Simulation summary

Calculations on CdLuCsBr6 (space group P312, No. 149) with DFT-r2SCAN yield a min. optical phonon freq. at Γ (imag. as negative) of 33.70 cm^-1.

Calculations on Al3AgTi4 (space group Pmmm, No. 47) with DFT-r2SCAN yield a D(E) averaged from about 0.2 eV below to about 0.2 eV above EF of 0.910 states/eV per atom.

Calculations on Cd3ZnSb4P4 (space group P1, No. 1) with r2SCAN+SOC yield a formation energy per atom of -0.06 eV per atom.

With DFT-r2SCAN, we obtain for AlCuNi2 (space group P4/mmm, No. 123) a basal-plane ρe-ph at 300 K of 10.76 micro-ohm cm, a phonon-limited electrical resistivity ρc at 300 K of 6.315 micro-ohm cm, a λ of 0.115 and an electron mean free path at 300 K of 21.46 nm.

With DFT-HSE06, we obtain for NbWCN (space group Pmma, No. 51) (remark: doubtful: it includes the strain energy of another functional's geometry) a formation energy per atom of -0.47 eV per atom.

With N12, we obtain for Ga4N2PSb (space group Cm) (remark: doubtful: it includes the strain energy of another functional's geometry) a formation energy per atom of 0.02 eV per atom.

Calculations on TaVCu6Zn4 (space group I4/mmm) (+2.4% shear strain between [110] and [001]) with DFT-PBEsol (remark: without LO-TO splitting) yield an ω_max(Γ) of 283 cm^-1.

With HISS, we obtain for LuScTe2BrCl (space group Pmm2) (+3% biaxial strain in the (001) plane) a calculated direct band gap of 2.348 eV.

With DFT-r2SCAN, we obtain for GdGeO (space group C2/m, No. 12) (in the GdSiO lattice) a net magnetization of 0.00 Bohr magnetons per atom.

Calculations on IrB4 (space group R-3m, No. 166) with MACE-MPA-0 (machine-learned potential) (remark: doubtful: it relaxed to a cell whose proportions differ from the given one's by over 8%) yield a formation energy per atom of -0.03 eV per atom.

With PET-OMat-S (machine-learned potential), we obtain for GaAg3Ba (space group I4mm, No. 107) a formation energy per atom of -0.25 eV per atom.

Calculations on InCoSi (space group P21/m, No. 11) (under biaxial strain of +1% in the (010) plane) with DFT-r2SCAN yield a unit-cell edge length a of 4.672 Å, a cell length b of 3.915 Å, a unit-cell edge length c of 5.341 Å, a D_calc of 7.196 g/cm³, an average distance from each atom to its closest neighbor of 2.412 Å and a minimum distance from Si to its nearest neighbors of 2.289 Å.

Calculations on MgZn3STe3 (space group Pm) with DFT-HSE06 yield an average distance between Zn and its 4 nearest neighbours of 2.603 Å.

With AM05, we obtain for Al4Ga3ZnLa2 (space group P-4m2, No. 115) a formation energy per atom of -0.46 eV per atom.

Calculations on Pb3GeO4 (space group I4mm, No. 107) with DFT-HSE06 yield a calculated direct band gap of 2.727 eV.

Calculations on TlCs3F4 (space group R3m, No. 160) (under biaxial strain of -1% in the (0001) plane) with optB88-vdW yield a total energy per atom referenced to zero strain of 0.578 meV per atom and a half-trace of the in-plane stress tensor (compression negative) of -0.366 GPa.

With r2SCANh+SOC, we obtain for Ge2Sb2Se5 (space group R3m, No. 160) a calculated direct band gap of 0.201 eV.

With AM05, we obtain for SnIn (space group I41/amd, No. 141) a D(E) averaged from about 0.2 eV below to about 0.2 eV above EF of 0.500 states/eV per atom and a mean carrier speed at the Fermi energy of 11.55 10⁵ m/s.

Calculations on Ba3P2O2Se6 (space group P-3m1, No. 164) with DFT-r2SCAN (remark: without LO-TO splitting) yield an ω_max(Γ) of 1082 cm^-1.

With DFT-PBEsol, we obtain for SnAu4Lu (space group P6/mmm, No. 191) a formation energy per atom of -0.43 eV per atom.

Calculations on SnPb3SeTe3 (space group P4/mmm, No. 123) (under biaxial strain of +1% in the (001) plane) with HISS+SOC yield a calculated VBM–CBM gap of 0.41 eV.

With DFT-PBEsol, we obtain for SnZnMgO4 (space group Imma, No. 74) a shear modulus (VRH average) of 70.69 GPa, an aggregate Young's modulus Y (VRH) of 182.8 GPa, a ν_VRH of 0.293, a longitudinal acoustic velocity (polycrystalline average) of 6.552 km s⁻¹ and a polycrystalline shear wave velocity of 3.546 km s⁻¹.

With DFT (LDA), we obtain for PtZrGe (space group F-43m, No. 216) an electron band mass of 1.10 mₑ.

Calculations on Cd4Zn2Se2Te3S (space group P1) (+2% biaxial strain in the (100) plane, other dimensions held) with DFT-HSE06 (remark: without LO-TO splitting) yield an ω_max(Γ) of 255 cm^-1.